Compound  Symmetry  Case  Functional  Remark  DOS within ~0.2 eV of EF [states/eV per atom]
HfNbCN(11-20) surface  R3m  slab thickness = 7.9 Å  DFT-LDA  doubtful  0.432
Sc3RuC4(1 0 0) surface  Immm  slab thickness = 4.9 Å  r2SCAN+D3(BJ)-ATM  -  0.668
hexagonal diplatinum silicide(10-10) surface  -  slab thickness = 11.2 Å  GGA-PBEsol  -  0.268
copper thiogallate (CuGaS2)  Pmn2_1  -  GGA-PBE  -  0.035